Calculated properties

[r2SCAN+rVV10//rev-vdW-DF2] SiH2Br2(ads) → SiH2Br(ads) + Br(ads) on Si-terminated tetragonal MoSi2(112) (remark: not checked against measurements): reaction energy (each species adsorbed separately) = -1.40 eV
[rev-vdW-DF2] decomposition of adsorbed C2H5 to adsorbed CH3 and adsorbed CH2 on Al/Ni-terminated NiAl(110) (remark: not checked against measurements): reaction energy (each species adsorbed separately) = 0.75 eV